crystal & space group & method & density of states N(E) averaged over approximately E$_{F}$ ± 0.2 eV [states/eV per atom] \\
\hline
NbNiAl2 & Pmmn & DFT (r2SCAN) & 0.542 \\
Pt$_{2}$SSe$_{2}$Te & P3m1 & optB88-vdW & 0.297 \\